DFT results

Sn2/Rh(111), lowest form found, unreacted with the surface
functional: RPBE
remark: the same calculation in r2SCAN+rVV10 missed its lab check
energy gain per atom on clustering of isolated adatoms (positive if clustering is favourable): 0.04 eV
energy to remove one atom from the cluster as an isolated adatom: 0.08 eV
cluster binding energy per atom with respect to atoms in vacuum (> 0 if bound): 4.11 eV